beta-LiGaO$_2$ | r2SCAN+rVV10 | energy of formation: -2.25 eV/atom
rhombohedral Li$_3$Sr$_4$PdP$_2$ (R3m) | DFT-r2SCAN | energy of formation: -0.79 eV/atom
Tl4V2O7 (P-3m1) | r2SCAN+rVV10 | energy of formation: -1.88 eV/atom
monoclinic UVO$_5$F (C2/m) | DFT-r2SCAN | energy of formation: -2.87 eV/atom